| Crystal | Space group | System | Functional | Remark | Result | measured |
|---|---|---|---|---|---|---|
| Ti4Mo3 | - | (10-11) film, about 11 Å thick ({433} on the underlying cubic axes) | DFT-LDA | - | work function φ 2.9 eV | - |
| In2PdSr2 | C2/m, No. 12 | (001) face, 11.0 Å thick film | r2SCAN meta-GGA | - | work function φ 3.1 eV | - |
| Sn2Sr3BaO8 | Amm2, No. 38 | - | PBEsol+D3 | - | computed band gap Eg 2.7 eV | - |
| Cu2BaO2 | I4_1/amd, No. 141 | substitutional Ni on the Cu site, 1 of 12 replaced | r2SCAN+rVV10 | - | substitution energy 0.4 eV | - |
| ordered MgS0.2Te0.8 | I-4m2, No. 119 | - | DFT (PBEsol) | - | enthalpy of formation -0.9 eV per atom | - |
| Cu2Au7 | P-31m | - | r2SCAN meta-GGA | - | volume per atom 16 Å³ per atom | - |
| TiPt7 | C2/m | Zr substituting for Ti, 1 in 4 | DFT (PBEsol) | - | D(E) averaged from about 0.4 eV below to about 0.4 eV above EF 0.827 states/eV per atom | - |
| InSbTe2 | R3m, No. 160 | (11-20) face, 8.6 Å thick film | WC | - | valence band maximum below the vacuum level 4.4 eV | - |
| Sn5AgAu6 | Pm, No. 6 | neutral vacant Sn site (site 1 of 5), vs. pure elements, 24 atoms/cell | HSE06 hybrid DFT | doubtful: it includes the strain energy of another functional's geometry | E_f 0.9 eV | - |
| YLi2O6I | R-3, No. 148 | (11-20) face, 10.3 Å thick film | HSE06 hybrid DFT | - | surface energy γ 1.4 J m-2 | - |
| ZnTe | - | - | HSE06 hybrid DFT | - | computed max. energy gap near EF 2.154 eV; computed HOMO-LUMO gap 2.154 eV | band gap 2.26 eV (bulk) |
| RuMnNbTi | F-43m, No. 216 | (110) face, 8.6 Å thick film | r2SCAN meta-GGA | doubtful: a missing or small moment may come from starting with too little spin, or none | D(E) averaged from about 0.2 eV below to about 0.2 eV above EF 0.702 states/eV per atom | - |